Simulation summary

Task: estimate the r2SCAN result for RaAl$_2$Si$_2$O$_8$ in P$\bar{3}$, trigonal.
Answer: principal component of the electric field gradient at the silicon site -0.88 ×10²¹ V/m² and asymmetry parameter of the electric field gradient at Si 0.00

Q: What does r2SCAN give for Ir$_2$PtB$_2$ in I4/mmm, tetragonal (remark: metallic, and in good metals electrons carry most of the heat)?
A: The bulk modulus divided by modulus of rigidity is 2.22, the longitudinal elastic wave velocity (v$_l$) is 5.04 km/s, the sound velocity v$_T$ (shear mode) is 2.67 km/s, the Debye sound velocity v$_D$ is 2.99 km/s, the Θ$_D$ is 393 K and the theoretical minimum κ$_L$ is 1.1 W/(m K).

Q: What does r2SCAN give for La$_2$AuZn$_{16}$ in R3m, rhombohedral?
A: The average atomic basin volume of lanthanum from Bader analysis is 22.2 Å³, the average atomic basin volume of gold from Bader analysis is 21.7 Å³ and the average atomic basin volume of zinc from Bader analysis is 15.4 Å³.

Task: estimate the r2SCAN result for ZrTi$_5$Mn$_4$ in P4/mmm, tetragonal.
Answer: imaginary part of the interband dielectric function at 0.5 eV 71, imaginary part of the interband dielectric function at 0.75 eV 50, imaginary part of the interband dielectric function at 1 eV 41, imaginary part of the interband dielectric function at 1.25 eV 28, imaginary part of the interband dielectric function at 1.5 eV 24 and imaginary part of the interband dielectric function at 2 eV 20

Task: estimate the r²SCAN+U result for Sr$_2$MnMoO$_6$ in I4/m, tetragonal.
Answer: electron effective mass in the ab plane 6.2 m_e and electron m* (∥ c) 1.3 m_e

Task: estimate the r²SCAN shifted to the HSE06 gap result for Sr$_2$AcPaN$_4$ in P2/m, monoclinic.
Answer: index of refraction for 589 nm light polarized perpendicular to the bc-plane 2.72, index of refraction along b at a wavelength of 589 nm 2.91 and refractive index at 589 nm for light polarized along c 2.93

Q: What does r²SCAN shifted to the HSE06 gap give for BaRh$_2$O$_4$ in Pmmn, orthorhombic?
A: The refractive index in the long-wavelength limit is 2.32, the high-frequency dielectric constant ε$_∞$ is 5.37, the refractive index n (λ = 589 nm) is 2.43, the Δn (long-wavelength limit) is 0.202, the optical anisotropy Δn (589 nm) is 0.250 and the Abbe number is 15.

Task: estimate the r²SCAN+rVV10 result for La$_6$FeBi$_2$ in Fm$\bar{3}$m, cubic.
Answer: imaginary part of the interband dielectric function at 0.5 eV 81, imaginary part of the interband dielectric function at 0.75 eV 50, imaginary part of the interband dielectric function at 1 eV 38, imaginary part of the interband dielectric function at 1.25 eV 26, imaginary part of the interband dielectric function at 1.5 eV 15 and imaginary part of the interband dielectric function at 2 eV 19

Q: What does r²SCAN+rVV10 give for C10H4N2S2 in P-1?
A: The energy offset between the first and second valence bands is 1.29 eV.

Q: What does r2SCAN give for Ti$_4$Ir$_7$Si$_6$ in Im$\bar{3}$m, cubic?
A: The bulk modulus is 236 GPa.

Task: estimate the r2SCAN result for Hf$_2$ZrZn$_3$ in P4/mmm, tetragonal.
Answer: L* 80, CIELAB red-green coordinate a* -2, CIELAB yellow-blue coordinate b* 2 and C* 2

Task: estimate the r²SCAN+rVV10 result for CsCd2NpBr8 in P-3.
Answer: d$_{NN}$(Cd–Br) 2.52 Å, d$_{NN}$(Np–Br) 2.89 Å and d$_{NN}$(Cs–Br) 3.99 Å

Task: estimate the r2SCAN result for SrFeAuP in P4/nmm, tetragonal.
Answer: maximum sphere-projected spin moment 2.51 Bohr magnetons

Q: What does r2SCAN give for La3BC3 in Cmcm?
A: The abs. cross section per particle volume (small sphere in water, 400–700 nm) is 9.8 μm²/μm³ and the abs. cross section per particle volume (small sphere in water, 700–1350 nm) is 3.5 μm²/μm³.

Task: estimate the r²SCAN+rVV10 result for LaAgSnSe$_3$ in Pnma, orthorhombic.
Answer: computed min. direct gap (incl. SOC) 0.95 eV

Q: What does r2SCAN give for SrPtAg in P2$_1$/c, monoclinic?
A: The average net Bader charge per Sr atom is 1.38 e, the average net Bader charge per Pt atom is -1.09 e and the average net Bader charge per Ag atom is -0.29 e.

Q: What does r2SCAN give for Ti$_6$AlSb in Amm2, orthorhombic?
A: The average net Bader charge per Ti atom is 0.52 e, the average net Bader charge per Al atom is -1.25 e and the average net Bader charge per Sb atom is -1.87 e.

Task: estimate the r²SCAN+rVV10 shifted to the HSE06 gap result for AmBr2 in Pnma.
Answer: index of refraction for a-polarized light (589 nm) 2.19, index of refraction along b at a wavelength of 589 nm 2.30 and refractive index at 589 nm for light polarized along c 2.25

Q: What does r2SCAN give for BaMgPtAg in R3m, rhombohedral?
A: The heat of formation is -0.56 eV atom⁻¹.

Task: estimate the r2SCAN result for Ba$_6$Sc$_2$W$_3$O$_{18}$ in R$\bar{3}$m, rhombohedral.
Answer: electron effective mass in the ab plane 1.3 m_e

Q: What does HSE06 give for phosphorus oxyfluoride (POF$_3$) in P$\bar{3}$m1, trigonal?
A: The computed direct band gap is 8.17 eV and the computed SOC-corrected band gap is 8.04 eV.

Task: estimate the r²SCAN+rVV10 result for ReIn$_2$H$_5$ in I4mm, tetragonal.
Answer: energy above the convex hull 45 meV atom⁻¹, cohesive energy of the solid 3.08 eV atom⁻¹, crystal density 6.53 g cm⁻³ and energy of formation including the spin-orbit interaction 0.052 eV atom⁻¹

Q: What does r²SCAN+rVV10 shifted to the HSE06 gap give for cubic potassium hexabromotellurate?
A: The refractive index in the long-wavelength limit is 2.20, the high-frequency dielectric constant ε$_∞$ is 4.85, the refractive index n (λ = 589 nm) is 2.43, the optical absorption edge at 1 μm⁻¹ (direct transitions only) is 2.73 eV, the computed E$_{onset}$ − E$_g$ is 0.36 eV and the optical absorption edge at 10 μm⁻¹ (direct transitions only) is 2.86 eV.

Q: What does r2SCAN give for In$_3$Al in P4/mmm, tetragonal?
A: The unscreened plasma frequency is 9.94 eV, the root mean square (RMS) electron velocity on the Fermi surface is 14.7 ×10⁵ m/s, the ρ·λ is 7.62 ×10⁻¹⁶ Ω m², the min. plasma freq. is 9.93 eV, the maximum plasma energy ħω_p is 9.95 eV and the best-axis ρλ is 7.61 ×10⁻¹⁶ Ω m².

Task: estimate the r²SCAN+rVV10 result for Cs$_2$TcI$_2$Br$_4$ in I4/mmm, tetragonal.
Answer: average net Bader charge per Cs atom 0.84 e, average net Bader charge per Tc atom 1.30 e, average net Bader charge per I atom -0.42 e and average net Bader charge per Br atom -0.54 e

Task: estimate the r²SCAN+rVV10 shifted to the HSE06 gap result for CsCuPuSe$_3$ in Cmcm, orthorhombic.
Answer: index of refraction for a-polarized light (589 nm) 2.44, index of refraction along b at a wavelength of 589 nm 2.51 and refractive index at 589 nm for light polarized along c 1.63

Task: estimate the r²SCAN+rVV10 result for C$_3$H$_9$Li$_2$NO$_7$S in P$\bar{1}$, triclinic.
Answer: DOS effective mass m$_d$* of the conduction band 8.9 m_e, conduction band effective density of states N$_c$ at 300 K 6.6e+20 cm⁻³, CB1–CB2 separation 0.10 eV, hole effective mass 48 m_e, valence-band density-of-states effective mass 18 m_e and 300 K effective density of valence-band states N$_V$ 1.9e+21 cm⁻³

Q: What does r2SCAN give for DyPd2Ga in Pnma?
A: The abs. cross section per particle volume (small sphere in water, 400–700 nm) is 18 μm²/μm³ and the abs. cross section per particle volume (small sphere in water, 700–1350 nm) is 5.6 μm²/μm³.

Task: estimate the r2SCAN result for ScTiPt2 in Pmma.
Answer: abs(C$_Q$) for Ti 4.09 MHz and highest-frequency Ti NQR line 0.874 MHz

Task: estimate the r2SCAN result for CaPd$_4$Si$_2$ in P4$_2$/mnm, tetragonal.
Answer: bandwidth of hyperbolic dispersion 0.00 eV and mean interband ε″ (800–2500 nm) 36

Q: What does HSE06 give for BaNdFe$_2$O$_5$ in Pmma, orthorhombic (remark: 4f levels left out)?
A: The computed energy band gap is 1.83 eV.

Q: What does r2SCAN give for Ba$_3$Al$_5$ in P6$_3$/mmc, hexagonal?
A: The 5d-projected local density of states at the Fermi level per eV per barium atom is 0.43 and the 3p-projected local density of states at the Fermi level per eV per aluminum atom is 0.34.